Computed values

hafnium manganese iridium hydride (Hf2MnIrH2) [#11], no spin by r²SCAN -> E_f -0.4 eV per atom
LiCaSn intermetallic [#187] by r²SCAN -> E_f -0.6 eV per atom
barium rhodium niobium oxide (Ba2RhNbO6) [#225] by HSE06 -> E_f -2.5 eV per atom
Sn2TaO2F5 [P-1], no spin by r2SCAN+rVV10 -> E_f -2.7 eV per atom